Crystal	Space group	System	Method	Remark	Result
PbSb2O6	P-31m	holes	HSE06+SOC	-	highest power factor over relaxation time (with a coefficient of at least 100 microvolt per K, 600 K) 22 ×10¹⁰ W/(m K² s)
Ag2CdSiTe2Se2	Fmm2	holes	r2SCAN+SOC	The undoped crystal's own electrons and holes change the coefficient by 10 μV/K or more up to 10¹⁸ per cm³ at 600 K and up to 10¹⁹ at 900 K, and the second set's often at heavier doping and lower temperature too. Those values, of which some even have their sign reversed, hang on the gap, and on giving electrons and holes the same relaxation time. r2SCAN usually makes a gap too narrow. HSE06 gives these bands a gap of 0.91 eV	highest power factor over relaxation time (300 K) 15 ×10¹⁰ W/(m K² s); highest power factor over relaxation time (600 K) 35 ×10¹⁰ W/(m K² s); highest power factor over relaxation time (900 K) 48 ×10¹⁰ W/(m K² s)
In2GeS	I-42d, No. 122	holes in the valence band	HSE06+SOC	-	highest power factor over relaxation time (300 K) 25 ×10¹⁰ W/(m K² s); highest power factor over relaxation time (600 K) 57 ×10¹⁰ W/(m K² s); highest power factor over relaxation time (900 K) 77 ×10¹⁰ W/(m K² s)
Ta3InO9	P21/m, No. 11	holes in the valence band	HSE06+SOC	-	highest power factor over relaxation time (300 K) 22 ×10¹⁰ W/(m K² s); highest power factor over relaxation time (600 K) 30 ×10¹⁰ W/(m K² s); highest power factor over relaxation time (900 K) 30 ×10¹⁰ W/(m K² s)
NH4Ga(NH3)F4	C2/m	holes	HSE06+SOC	-	highest power factor over relaxation time (300 K) 16 ×10¹⁰ W/(m K² s); highest power factor over relaxation time (600 K) 19 ×10¹⁰ W/(m K² s); highest power factor over relaxation time (900 K) 20 ×10¹⁰ W/(m K² s)
MoRh2O6	P42/mnm, No. 136	conduction electrons	r2SCAN+SOC	The undoped crystal's own electrons and holes change the coefficient by 10 μV/K or more up to 10²¹ per cm³ at 300 K, up to 10²¹ at 600 K and up to 10²¹ at 900 K, and the second set's often at heavier doping and lower temperature too. Those values, of which some even have their sign reversed, hang on the overlap, and on giving electrons and holes the same relaxation time. r2SCAN can close a real gap. HSE06 gives these bands a gap of 0.63 eV	highest power factor over relaxation time (300 K) 1.1 ×10¹⁰ W/(m K² s); highest power factor over relaxation time (600 K) 5.7 ×10¹⁰ W/(m K² s); highest power factor over relaxation time (900 K) 10 ×10¹⁰ W/(m K² s)
zinc-blende GeSi	-	conduction electrons	HSE06+SOC	-	highest power factor over relaxation time (300 K) 17 ×10¹⁰ W/(m K² s); highest power factor over relaxation time (600 K) 44 ×10¹⁰ W/(m K² s); highest power factor over relaxation time (900 K) 99 ×10¹⁰ W/(m K² s)
PbSe2	Pa-3, No. 205	holes in the valence band	r2SCAN+SOC	The undoped crystal's own electrons and holes change the coefficient by 10 μV/K or more up to 10¹⁸ per cm³ at 300 K, up to 10¹⁹ at 600 K and up to 10¹⁹ at 900 K, and the second set's often at heavier doping and lower temperature too. Those values hang on the gap, and on giving electrons and holes the same relaxation time. r2SCAN usually makes a gap too narrow. HSE06 gives these bands a gap of 0.32 eV	highest power factor over relaxation time (with a coefficient of at least 100 microvolt per K, 300 K) 2.8 ×10¹⁰ W/(m K² s); highest power factor over relaxation time (with a coefficient of at least 100 microvolt per K, 600 K) 11 ×10¹⁰ W/(m K² s); highest power factor over relaxation time (with a coefficient of at least 100 microvolt per K, 900 K) 23 ×10¹⁰ W/(m K² s)
sodalite-type Sr4Al6O16S	I-43m, No. 217	holes in the valence band	r2SCAN+SOC	-	highest power factor over relaxation time (300 K) 5.3 ×10¹⁰ W/(m K² s); highest power factor over relaxation time (600 K) 11 ×10¹⁰ W/(m K² s); highest power factor over relaxation time (900 K) 14 ×10¹⁰ W/(m K² s)
Aurivillius-phase Ta2Bi2BaO9	I4/mmm, No. 139	conduction electrons	r2SCAN+SOC	-	highest power factor over relaxation time (300 K) 6.1 ×10¹⁰ W/(m K² s); highest power factor over relaxation time (600 K) 15 ×10¹⁰ W/(m K² s); highest power factor over relaxation time (900 K) 25 ×10¹⁰ W/(m K² s)
HfOS	P213, No. 198	conduction electrons	HSE06+SOC	-	highest power factor over relaxation time (300 K) 15 ×10¹⁰ W/(m K² s); highest power factor over relaxation time (600 K) 38 ×10¹⁰ W/(m K² s); highest power factor over relaxation time (900 K) 58 ×10¹⁰ W/(m K² s)
rhombohedral NdOF	R-3m, No. 166	conduction electrons	r2SCAN+SOC	-	highest power factor over relaxation time (300 K) 18 ×10¹⁰ W/(m K² s); highest power factor over relaxation time (600 K) 32 ×10¹⁰ W/(m K² s); highest power factor over relaxation time (900 K) 43 ×10¹⁰ W/(m K² s)